DFT results

1. Ti7NbN8 [C2/m], neutral N vacancy (site 4 of 4), 32-atom cell: optB88-vdW density of states within about 0.4 eV of the Fermi level 0.427 states/eV per atom
2. In [I4/mmm], Cd substitutional, site fraction 1/27: DFT (PBEsol) density of states within about 0.4 eV of the Fermi level 0.434 states/eV per atom
3. MgCrPBr [Pmm2]: DFT (PBEsol) density of states within about 0.4 eV of the Fermi level 0.379 states/eV per atom, spin polarisation near the Fermi level 99.00 %, largest spin moment on one atom 3.528 μB
4. Rh2As [Fm-3m], Sn-for-As substitution, site fraction 1/8: r2SCAN+rVV10 density of states within about 0.4 eV of the Fermi level 0.417 states/eV per atom
5. MoNiSi [F-43m]: DFT (PBEsol) density of states within about 0.4 eV of the Fermi level 1.107 states/eV per atom, spin polarisation near the Fermi level 12.12 %, largest spin moment on one atom 0.898 μB
6. LiB4Ge [Pmmm], neutral B vacancy (site 1 of 2), 24-atom cell: DFT (PBE) density of states within about 0.4 eV of the Fermi level 0.203 states/eV per atom
7. Zr3C2 [R-3c]: DFT (PBEsol) density of states within about 0.4 eV of the Fermi level 0.608 states/eV per atom, shear modulus (Hill average) 83.04 GPa, Young's modulus (Hill average) 216.7 GPa, elastic constant C11 285.2 GPa, elastic constant C12 158.7 GPa, elastic constant C13 110.3 GPa
8. Hf2Ti3CN4 [R-3m], B-for-N substitution (next to 3 Hf and 3 Ti), doped with 25% boron: r2SCAN+D3(BJ) density of states within about 0.4 eV of the Fermi level 0.340 states/eV per atom